Calculated properties

Formula	Case	Functional	Remark	Result
SiO₂(101) (α-cristobalite) with a surface hydroxyl density of 4.9 nm⁻² in the form of single silanols	etch step (*O)3Si(OH) + HF(g) + HF(g) → (*O)3SiF + HF(g) + H2O(g) (HF replacing OH, with a second HF as the proton's relay), simulation cell with a 1.63 nm² cross-section parallel to the surface	ωB97M-V//r²SCAN+rVV10	r2SCAN+rVV10 missed its lab check on barriers	E(TS) − E(adsorbed state) 0.83 eV; E_TS relative to the separated reactants -0.17 eV; activation energy of the reverse reaction, measured from the adsorbed products 1.37 eV; overall activation barrier including product desorption (maximum energy increase from any state to a subsequent one) 1.23 eV
otherwise bare Si(001)-(2×1) strained −3.0% in plane	reaction Cl* + H* → HCl(g) (recombinative desorption) at neighbouring atoms of two dimers in one row (Si-Cl and Si-H), cell cross-section 2.22 nm² parallel to the surface	HSE06-D3(BJ)//r²SCAN+rVV10	r2SCAN+rVV10 missed its lab check on barriers; a state with two lone dangling bonds may have a lower, spin-polarized form; no saddle was found	forward activation energy 2.54 eV